Computed values

Ca4PSbO [I4mm] by PBE+D3(BJ) → calculated energy gap 1.1 eV